DFT results

With r2SCAN meta-GGA, we obtain for the (001) face of TmMnFe5Sn6 intermetallic [Cmm2] (slab: large) a r²SCAN ΔE_ads(F) of -1.05 eV.
Calculations on the (001) face of TiGa2Al2 intermetallic [I4/mmm] (slab: large) with r2SCAN meta-GGA yield a r²SCAN ΔE_ads(F) of -0.72 eV.